First-principles data

compound & space group & functional & formation enthalpy [eV atom⁻¹] & experiment \\
\hline
Ga2Al2N3P & Pmm2 & MS2 & -0.75 & - \\
SiO2 & P6222 & r2SCAN+D3(BJ) & -3.03 & SiO2 (alpha, P3121): formation enthalpy = -910.94 kJ/mol (298 K) \\